| compound | space group | case | functional | result |
|---|---|---|---|---|
| K2TiSnO6 | P4mm | - | DFT (PBEsol) | near-Fermi-level density of states (DOS, window half-width ≈ 0.4 eV) 0.691 states/eV per atom; spin polarization near the Fermi level -36.63 %; largest on-site spin moment 0.444 Bohr magnetons |
| strontium arsenide(1 0 0) | Immm | 13.7 Å film | WC | WF 3.0 eV |
| francium scandium indium chloride (Fr₂ScInCl₆) | Fm3̄m | (1 1 0)-oriented surface, 11.6 Å film | r2SCAN meta-GGA | E_vac − E_CBM 3.4 eV |
| IrPdNi4Ge4Si2 | I4mm | - | OFR2 | near-Fermi-level density of states (DOS, window half-width ≈ 0.4 eV) 0.475 states/eV per atom; mixing energy relative to PdNi₂Ge₂Si and IrNi₂Ge₂Si in the P4mm structure -3.415 meV per atom |